1. amorphous HfO2 with 6.7×10¹⁴ OH/cm², phenylphosphonic acid adsorbed, cell footprint 1.19 nm², gas pressure set to 10 Pa: transition-state theory on ωB97M-V//r2SCAN+rVV10 (remark: not checked against measurements; one patch of a glass that a learned potential made) log10 of the equilibrium fractional coverage of the molecular (non-dissociated) precursor state at 250 °C, ignoring its reactions 0.0
2. bare (0001) face of ruthenium, dicarbonyl(methylcyclopentadienyl)(nitrosyl)molybdenum adsorbed, cell footprint 1.01 nm², gas pressure set to 10 Pa: transition-state theory on r2SCAN+rVV10 log10 of the equilibrium fractional coverage of the molecular (non-dissociated) precursor state at 250 °C, ignoring its reactions 0.0